{"formula": "La₄Ag₃Cu (110)", "sg": "No. 123", "case": "10.5 Å slab", "xc": "DFT-r2SCAN", "surface energy γ [J m-2]": 0.79}
{"formula": "KNbO₃", "sg": "No. 38", "case": "Ca on the K site, 1 out of 6", "xc": "MACE-MPA-0 (machine-learned potential)", "energy of substitution [eV]": -2.20}
{"formula": "MoPt₂Ag", "sg": "No. 123", "case": "neutral vacancy on the Ag sublattice, 32 atoms per supercell, pure elements as reference", "xc": "DFT-r2SCAN", "formation enthalpy [eV]": 1.14}
{"formula": "Hf₃In₄", "sg": "No. 127", "xc": "DFT-PBEsol", "formation energy from the elements [eV per atom]": -0.09}
{"formula": "LaNiGeN", "sg": "No. 129", "xc": "HSEsol", "density of electronic states g(E) within roughly 0.4 eV on either side of the Fermi level [states/eV per atom]": 0.345}
{"formula": "CoNiCu₂", "sg": "No. 187", "case": "Au on the Ni site, 1 out of 9", "xc": "SOGGA", "density of electronic states g(E) within roughly 0.4 eV on either side of the Fermi level [states/eV per atom]": 0.978, "degree of spin polarisation around E_F [%]": -48.11, "net spin magnetisation per cell [μ_B]": 15.61, "highest spin moment of any atom [μ_B]": 1.573}
{"formula": "Cd₅ZnTe₆", "sg": "No. 157", "xc": "DFT-HSE06", "calculated direct gap E_g,dir [eV]": 1.601}
{"formula": "BaZrWN₄ (100)", "sg": "No. 11", "case": "10.9 Å slab", "xc": "DFT-HSE06", "surface energy γ [J m-2]": 0.91}
{"formula": "rock-salt CdS", "sg": "Fm-3m", "case": "V substituting for Cd, 6.25% V", "xc": "DFT-r2SCAN", "remark": "doubtful: the moment doesn't fit the electron count, so bands are partly filled on this k-mesh", "net spin magnetisation per cell [μ_B]": 2.852, "highest spin moment of any atom [μ_B]": 2.546}
{"formula": "Ta2Nb2Ir5", "sg": "Immm", "xc": "DFT-r2SCAN", "remark": "doubtful: the cells may differ in a second way, such as a distortion that only some of them made, so their differences needn't come from the stated change", "density of electronic states g(E) within roughly 0.4 eV on either side of the Fermi level [states/eV per atom]": 0.547, "alloy formation enthalpy from the I4/mmm parent compounds Ta₄Ir₅ and Nb₄Ir₅ [meV/atom]": -3.362}
{"formula": "CaMg₂PBi (112̄0)", "sg": "No. 156", "case": "6.7 Å slab", "xc": "HISS", "calculated direct gap E_g,dir [eV]": 1.399}
{"formula": "YNbO₄", "sg": "No. 13", "observed": "YNbO4 (C2/c): optical gap = 4.4 eV (luminescence excitation spectrum)", "xc": "HSEsol", "calculated bandgap energy [eV]": 4.99}
{"formula": "La3Cu", "sg": "Pnma", "case": "(100) surface, 10.5 Å film", "xc": "DFT-HSE06", "remark": "doubtful: it includes the strain energy of another functional's geometry", "surface energy γ [J m-2]": 0.81}
{"formula": "ScPdSi", "sg": "Pnma", "case": "Ge substituting for Si, 1 in 8", "xc": "SOGGA", "density of electronic states g(E) within roughly 0.4 eV on either side of the Fermi level [states/eV per atom]": 0.581}
{"formula": "ordered Hf₀.₂₅Zr₀.₇₅N", "sg": "No. 123", "xc": "mBEEF", "remark": "doubtful: it includes the strain energy of another functional's geometry", "formation energy from the elements [eV per atom]": -1.84}
{"formula": "CdI₂", "sg": "No. 166", "case": "atomically thin sheet, 1L nanosheet", "xc": "r2SCAN+D3(BJ)-ATM", "ionization potential [eV]": 6.65}
{"formula": "AuAsTe", "sg": "No. 29", "case": "atomically thin sheet, 2 ML", "xc": "v2-sregTM", "calculated bandgap energy [eV]": 0.59}
{"formula": "NiAs-type ScTe", "xc": "DFT-r2SCAN", "formation energy from the elements [eV per atom]": -1.36}
{"formula": "CuPS (010)", "sg": "No. 62", "case": "7.1 Å slab", "xc": "DFT-HSE06", "calculated bandgap energy [eV]": 0.20}
{"formula": "Sc₂Ni₂Si", "sg": "No. 15", "xc": "DFT-PBEsol", "Debye temperature from elastic wave velocities [K]": 404.2}
{"formula": "Ti₆CuTe₂", "case": "(101̄0) slab, thickness t ≈ 12 Å (ordered-cell indices), Hf substitution at the outermost Ti sites", "xc": "DFT-PBEsol", "density of electronic states g(E) within roughly 0.2 eV on either side of the Fermi level [states/eV per atom]": 1.055, "degree of spin polarisation around E_F [%]": 2.35, "highest spin moment of any atom [μ_B]": 0.396}
{"formula": "La₂H₂Cl₃I", "sg": "No. 156", "case": "neutral F interstitial defect, calculated in a cell of 32 atoms", "xc": "r2SCAN+D3(BJ)", "maximum host-atom displacement [angstrom]": 1.082}
{"formula": "PbSn₂Te₃ (010)", "sg": "No. 71", "case": "6.3 Å slab", "xc": "HISS+SOC", "remark": "doubtful: it includes the strain energy of another functional's geometry", "surface energy γ [J m-2]": 0.11}
{"formula": "Zn2YIn3Ge2N8", "sg": "C2", "xc": "DFT-PBEsol", "energy at which optical absorption first reaches 10 per micrometre [eV]": 2.451, "R at 589 nm [%]": 22.94, "n at 589 nm": 2.798, "extinction coefficient at 589 nm": 0.313, "n at 193 nm": 2.156, "extinction coefficient at 193 nm": 1.555}